ReNb2ZrS8 (space group P3m1, trigonal), (0001) biaxial strain, ε = -0.8% by HSE06+D3(BJ) -> calculated energy gap 0.00 eV
MgAg2Se4 (space group I41/a) by DFT (r2SCAN) -> calculated energy gap 0.00 eV